First-principles data

* α-cristobalite SiO2(101) slab bearing 4.9 single silanols (≡Si-OH) per square nanometer of surface, band of the N-C stretch of CH3 bonded to N (one mode per cell) at the reacting site after the step O-HfCl3* + MeNH2 → O-HfCl2(NHMe)* + HCl (earlier: HfCl4 binds at O-H and loses Cl as HCl), supercell cross-section 1.6 nm²: PBEsol (remark: such values missed their lab check in r2SCAN+rVV10; another conformer than in r2SCAN+rVV10; the product may have lower forms) ω_harm 1080 cm⁻¹